With r2SCAN, we obtain for the (1 0 1) surface plane of sellaite (MgF2) (thickness t = 5.2 Å) an ionization potential of 8.9 eV. With HSEsol, we obtain for Ga5AlP6 in P3m1 a calculated largest Eg near the Fermi energy of 2.080 eV and a calculated HOMO-LUMO energy gap ΔEHL of 2.080 eV.